Computed values

[r²SCAN+rVV10] BeLa2Sb2S [P-6m2]: calculated band gap = 0.4 eV
[DFT (PBE)] Mg2Si (magnesium silicide) [Fm-3m, No. 225]: lowest optical phonon at the zone centre (negative if imaginary) = 256.3 cm⁻¹
[B3PW91] SnPbSSe [Pm, No. 6], uniaxial strain ∥ [010]: -2.25%, transverse dimensions constant (remark: doubtful: the k-points may have missed a band edge, or a crossing of bands): calculated band gap = 1.4 eV
[DFT (PBE)] Sr3SiSe [P3m1, No. 156], under 4 GPa pressure: lowest optical phonon at the zone centre (negative if imaginary) = 64.91 cm⁻¹
[PBE+D3] KAgAlF5 [Pmmm, No. 47], [001], [100] shear strain component = +3.38%: energy relative to the unstrained cell = 0.804 meV/atom, shear stress = 0.306 GPa
[DFT (PBE)] CuGaS2 (copper gallium sulfide) [P4/mmm, No. 123]: calculated band gap = 0.0 eV [expt.: CuGaS2 (phase not stated): band gap 2.5 eV (single crystal, approximate)]
[DFT (r2SCAN)] Cu3In3Sn2 [P4mm, No. 99]: energy of formation = 0.2 eV per atom
[DFT (PBEsol)] W3Mo5 [C2/m, No. 12]: lattice constant a = 10.42 Å, lattice constant b = 8.870 Å, lattice constant c = 2.713 Å, density = 13.86 g/cm³, mean distance to the nearest neighbour = 2.713 Å, β of the conventional cell = 99.92 °
[MACE-MPA-0 (machine-learned potential)] BaHfO2 [R3m]: volume = 20 Å³ per atom
[r²SCAN+rVV10] Ta2W [Fmmm, No. 69], uniaxially strained by +1.5% along [100]: density of states within about 0.2 eV of the Fermi level = 0.877 states/eV per atom, mean Fermi velocity = 5.815 10⁵ m/s
[r²SCAN+rVV10] Cs2S3 [Cmc21], +5.4% shear strain between [010] and [001]: mean electron mass = 0.65 electron masses
[DFT (PBE)] Li2TaNbO6 [R3, No. 146], +4.5% (0001) biaxial strain, out-of-plane dimension fixed: energy relative to the unstrained cell = 41.98 meV/atom, mean in-plane stress, positive in tension = 11.79 GPa
[DFT (PBE)] ZnSiN2 [P3m1], +2.25% biaxial strain in the (0001) plane: energy relative to the unstrained cell = 12.16 meV/atom, mean in-plane stress, positive in tension = 7.879 GPa
[PBE+U] CuTlF4 [R-3m, No. 166]: net moment = 0.1 μB per atom
[DFT (LDA)] In2PAs [P-4m2, No. 115]: volume = 26 Å³ per atom
[DFT (PBEsol)] GaSb (gallium antimonide) [P4/mmm, No. 123] (remark: doubtful: the k-mesh, or the interpolation on it, may be too coarse): density = 6.894 g/cm³, mean distance to the nearest neighbour = 3.174 Å, lattice constant a = 3.239 Å, lattice constant c = 4.395 Å, mean distance from the Ga site to its 14 nearest neighbours = 3.367 Å [expt.: GaSb (F-43m): density 5.6137 g/cm³ (single crystal, 298 K)]
[DFT (PBEsol)] MgTe (magnesium telluride) [P6_3mc, No. 186], uniaxially strained by +1% along [11-20]: mean transverse strain = -0.364 %
[DFT (PBE)] Ga8As5Sb3 [Cm, No. 8], uniaxially strained by +0.5% along [001]: lattice constant a = 13.89 Å, lattice constant b = 4.190 Å, lattice constant c = 14.59 Å, density = 5.153 g/cm³, mean distance to the nearest neighbour = 2.526 Å, shortest distance from As to its first shell of neighbours = 2.472 Å
[TPSS] CsCuO2 [Cmcm], +1.5% biaxial strain in the (001) plane (remark: doubtful): hole mass (harmonic mean over directions) = 2.328 m_e
[DFT (PBE)] FeSe, sheet, +1.6% biaxial strain in its plane (remark: doubtful): density of states within about 0.2 eV of the Fermi level = 0.639 states/eV per atom, energy relative to the unstrained cell = 3.866 meV/atom, mean in-plane stress, positive in tension = 1.227 N/m
[PBE+D3(BJ)] TaW3S6Te2 [P-6m2, No. 187]: density = 8.481 g/cm³, mean distance to the nearest neighbour = 2.506 Å, lattice constant a = 3.264 Å, lattice constant c = 25.04 Å, mean distance from the W site to its 6 nearest neighbours = 2.522 Å
[PBE+U] Sr6Gd2W3O18 [R-3m, No. 166]: volume = 15 Å³ per atom
[r²SCAN+D3(BJ)] HgGeTe2, two-dimensional structure, isotropic in-plane strain of +2.4% (remark: doubtful): ionization potential = 5.3 eV
[DFT (PBE)] Sm3Cr4Ge2Si2 [Immm, No. 71]: lattice constant a = 4.336 Å, lattice constant b = 6.768 Å, lattice constant c = 14.15 Å
[PBE+U] Mn3Co4CdO12 [Im-3, No. 204]: lattice constant a = 7.344 Å
[DFT (PBEsol)] ZnScAlO4 [Imma], on the lattice of ZnGaAlO4: shear modulus (Hill average) = 85.15 GPa, Young's modulus (Hill average) = 227.7 GPa, Poisson's ratio (Hill average) = 0.337, longitudinal speed of sound in a polycrystal = 8.474 km/s, transverse speed of sound in a polycrystal = 4.203 km/s
[DFT (r2SCAN)] CdMnS2 [P-3m1] (remark: not the ground state): volume = 19 Å³ per atom
[PBE+U] Ba2FeNbO6 (barium iron niobate) [P4/mmm, No. 123], P4/mmm ordered phase, 67% dissimilar pairs: net moment = 0.5 μB per atom
[DFT (r2SCAN)] Sb2S3, sheet, +2.4% biaxial strain in its plane: energy relative to the unstrained cell = 5.652 meV/atom, mean in-plane stress, positive in tension = 1.054 N/m
[PET-OMat-S (machine-learned potential)] PdNi [P-6m2, No. 187]: volume = 13 Å³ per atom
[DFT (PBE)] Si5Ge3Sn2 [R3m, No. 160], under biaxial strain of -0.75% in the (0001) plane: density of states within about 0.2 eV of the Fermi level = 0.090 states/eV per atom, energy relative to the unstrained cell = 1.368 meV/atom, mean in-plane stress, positive in tension = -1.075 GPa
[DFT (r2SCAN)] Mo2SSe3, two-dimensional structure (remark: without LO-TO splitting): top optical phonon = 412 cm⁻¹